DFT results

r²SCAN on HSE06 geometries predicts that a gallium-site vacancy complexed with hafnium at the gallium position in beta-gallium oxide (spin-1/2 complex with charge -1 and roughly Cs symmetry, on one Ga site with 4 bonds to O averaging 1.84 Å and another with 4 averaging 1.84 Å) (remark: this charge is never the stable one) has a net spin on all the Ga atoms of -0.02 electrons, a net spin on all the Hf atoms of 0.00 electrons and a net spin on all the O atoms of 1.02 electrons.